Calculated properties

Mn replacing Si at the Ti-terminated TiN(111)/C54 TiSi2(001) coincidence interface, one solute atom per 1.38 nm², matched at 7:19 surface cells, rotated by 4.2°, TiN strained by -3.1% and -3.6%, with a the shortest axis and c the longest | r2SCAN (remark: not checked against measurements; an idealized interface, with no sites tried inside the TiN; may depend strongly on the coverage; the host has moments that may be an artifact; the interface was relaxed in a higher electronic state; the conductor would break within itself first) | E_seg at the TiN fracture surface vs. a bulk TiSi2 substitutional site (negative = bound): -0.49 eV